When trigonal DyTiSbO6 (space group P312) is calculated with r²SCAN (remark: 4f moments left out), the net magnetic moment μ is 0.0 μB/atom.
When orthorhombic Sr2CaSn5 (space group Cmcm) is calculated with isotropic Eliashberg theory in r2SCAN, the r2SCAN superconducting transition temperature from isotropic Eliashberg theory is 0.6 K.
We ran r²SCAN on half-Heusler FeTiTe and found that its mean linear thermal expansion coefficient at 300 K within the full quasi-harmonic approximation (r2SCAN) is 8.5 ×10⁻⁶ K⁻¹ and its r²SCAN fraction of the positive part of CTE(300 K) compensated by modes with γi < 0 is 0.00 %.
When monoclinic LaCuTe2 (space group P21/c) is calculated with MPB, on r2SCAN with the gap of HSE06, the minimum pitch between two waveguides at 1310 nm is 854 nm.
When monoclinic Ca2CrNbO6 (space group P21/c) is calculated with r2SCAN+U (remark: without scattering by spins), the lattice thermal conductivity along the a axis at 600 K from the Boltzmann transport equation with r2SCAN+U is 3.82 W m-1 K-1, the r2SCAN+U phonon thermal conductivity in the b direction at 600 K from the Boltzmann transport equation is 3.55 W m-1 K-1, the lattice thermal conductivity along the c axis at 600 K (BTE, r2SCAN+U) is 3.85 W m-1 K-1, the lattice thermal conductivity along the most conductive direction at 600 K (BTE, r2SCAN+U) is 4.17 W m-1 K-1 and the κl,avg (600 K, isotopically pure, BTE, r²SCAN+U) is 3.83 W m-1 K-1.
We ran r²SCAN on the (10-10) surface of CaNb2N3 (space group P63/mcm) and found that its E_surf is 1.8 J m-2.
When Ba2V3O9 (space group P21) is calculated with r²SCAN, the modulus of rigidity is 31 GPa and the Young modulus is 77 GPa.
We ran r2SCAN+rVV10 on rhombohedral ordered HgTe0.8S0.2 (space group R3m) and found that its average volume per atom is 33 Å³ per atom.
We ran r²SCAN on orthorhombic Co2NiGe2 (space group Pmma) and found that its net magnetic moment μ is 0.1 μB/atom.
We ran phonons at Γ and the response to a field (r2SCAN) on orthorhombic RbGe3As3 (space group Pnma) and found that its AMSET input static dielectric constant ε0 is 11.4 and its effective polar phonon energy is 13 meV.
When RbAuPb2 (space group Cmcm) is calculated with Eliashberg theory (on r2SCAN's linear response, with PBEsol's spin-orbit correction), the λ × mean-squared phonon energy from r2SCAN (SOC correction included, if any) is 25 meV² and the logarithmically averaged phonon energy ħω_log is 5.6 meV.
We ran r²SCAN on hexagonal FeGa2Al6 (space group P-62m) and found that its compression modulus is 90 GPa.
When Fe6RhSi (space group P4/mmm) is calculated with r2SCAN, from the optical spectrum, the intraband plasma frequency is 5.08 eV.
When the (100) surface of Ca8N5 (space group F-43m) is calculated with r²SCAN, the vacuum work function is 2.6 eV.
When VS3 (space group P21/m) is calculated with r2SCAN+rVV10, the modulus of rigidity is 25 GPa and the Young modulus is 64 GPa.
We ran AMSET without the carriers' screening of phonons (r2SCAN's bands fitted to HSE06's, with spin-orbit coupling) on tetragonal Be2SnSiP4 (space group I-4) and found that its thermoelectric power from AMSET for 10¹⁹ electrons/cm³ at 600 K is -309 μV/K, its intrinsic electron–polar-phonon scattering rate at 600 K is 30.9 per ps, its relative contribution of polar optical phonons to electron scattering in the pure crystal at 600 K is 91 % and its electron conductivity σn at 600 K (10¹⁹ electrons/cm³, AMSET) is 105 S/cm.